DFT results

Y<sub>2</sub>SiMoO<sub>8</sub> in I-4, (001)-plane biaxial strain: +1.2% / HSE06 / calculated band-gap energy: 3.70 eV
MgTlO<sub>6</sub>I in P312 / WC / calculated band-gap energy: 0.38 eV
CuAl7 in Fm-3m, on the lattice of AgAl7 / HSE06 / calculated band-gap energy: 0.00 eV
ScIn2N3 in P-3m1, -1.5% biaxial strain in the (0001) plane, other dimensions held / HSE06 / calculated band-gap energy: 2.39 eV
PtSi<sub>2</sub> in Pnnm / GGA-PBEsol / calculated band-gap energy: 0.00 eV
VAu in Cmmm / HSE06 / calculated band-gap energy: 0.00 eV
La<sub>2</sub>AgAuO<sub>6</sub> in Pm / DD-RSH-CAM / calculated band-gap energy: 3.50 eV
K2PtCl6-type Rb<sub>2</sub>PbCl<sub>6</sub>, cell parameters taken from Rb<sub>2</sub>PoCl<sub>6</sub> / HISS / calculated band-gap energy: 2.99 eV
TaW<sub>2</sub>MoAs<sub>4</sub> in Amm2, cell parameters taken from TaW<sub>2</sub>MoP<sub>4</sub> / HSE06 / calculated band-gap energy: 0.00 eV
Sc3VO4Br4 in Fmm2, at 6 GPa / HSE06+D3(BJ) / calculated band-gap energy: 3.07 eV
ScIrRhGa in F-43m, cell parameters taken from ScIrCoGa / LDA (VWN) / calculated band-gap energy: 0.00 eV
VMnRu<sub>2</sub> in P4/mmm / HSE06 / calculated band-gap energy: 0.00 eV
Ga<sub>2</sub>Ge in C2/m / GGA-PBEsol / calculated band-gap energy: 0.00 eV
BaNi<sub>2</sub>Pb<sub>2</sub>O<sub>7</sub> in I4/mmm / r²SCAN+rVV10 (remark: not the ground state) / calculated band-gap energy: 0.00 eV
KSePS in Cc / GW (G0W0 from r²SCAN) / calculated band-gap energy: 2.99 eV
WTi<sub>2</sub>SiC<sub>4</sub> in P3m1 / r²SCAN / calculated band-gap energy: 0.00 eV